Calculated properties

Task: estimate the PBEsol on r²SCAN geometries result for the recoil ejection of SiCl from the surface of Cl-modified (100) Si (2×1 reconstruction, starting termination of one H per dimer atom, 3.4 Cl-for-H substitutions per nm²) (kick along the outward normal to the group SiCl as a whole, which has 3 Si-Si bonds to the surface and whose Si lies 1.96 Å below the highest atom, 1.18 nm² cell at 0 K) (remark: the same calculation in r2SCAN missed its lab check on differences between elements' cohesive energies).
Answer: energy to remove a neutral SiCl fragment to infinity without any relaxation 6.25 eV